*MoO(CH3)Cl2 → *MoO(CH3)Cl + *Cl over Mo(110); harmonic transition-state theory on optB88-vdW//rev-vdW-DF2 (remark: the same calculation in rev-vdW-DF2 missed its lab check on barriers; a bond is so stretched that an adsorbate may be little more than its pieces); log10 k_fwd (s⁻¹) at 200 °C 11.3; log10 k_fwd (s⁻¹) at 300 °C 11.5; log10 k_fwd (s⁻¹) at 400 °C 11.6
*NHNH → *NHN + *H over Ru(10-15); harmonic transition-state theory on RPBE//rev-vdW-DF2; log10 k_fwd (s⁻¹) at 200 °C 4.9; log10 k_fwd (s⁻¹) at 300 °C 6.4; log10 k_fwd (s⁻¹) at 400 °C 7.5; log10 of the reverse rate constant in s⁻¹ at 300 °C, per site at unit coverages 0.6; log10 of the reaction probability per gas-surface collision at 300 °C 0.0